First-principles data

compound  space group  case  theory  DOS near E_F (about ±0.2 eV) [states/eV per atom]  spin polarisation in the vicinity of the Fermi level [%]  largest local magnetic moment (spin contribution) [μ_B]
AuCo7  Fm-3m  at the lattice parameters of Co7Cu  WC  1.139  -75.92  1.660